With PBEsol ΔSCF on r2SCAN+rVV10 geometries, we obtain for a surface Al atom (bonded to 3 O; level with the surface's top heavy atom; one of 7 alike) of bare (0001) surface of α-Al2O3 an Al 2p3/2 core-level shift with respect to the substrate line of 0.44 eV.